Computed values

* Mg₂MnO₆W (P1̄, triclinic): HSE06 theoretical least direct gap 3.04 eV
* Li3Sb (Fm-3m): HSE06 theoretical band gap 1.19 eV; vs lab value: band gap 1.25 eV (β)
* Sr8HfTi7O24 (I4mm): r2SCAN+U formation energy -3.48 eV/atom
* NbRu₂Ti (Fm3̄m, cubic), (110) facet: r2SCAN+rVV10 work function 4.56 eV
* Ge₂Mg₅Sr (Immm, orthorhombic), O at an interstitial site (Oᵢ): r²SCAN binding energy of one added O atom 4.97 eV, volume that one added O atom takes up 6.1 Å³, change of the cell's net moment with one O atom added 0.00 μB
* Cd₂FeI₆ (P3̄1m, trigonal): r2SCAN+rVV10 volume 34.6 Å³/atom
* Ta2V3Si3 (Ibam), (121) surface: r²SCAN work function 4.47 eV
* AsBiNiO₅ (P1̄, triclinic), (001) facet: r2SCAN+U surface energy 0.70 J/m2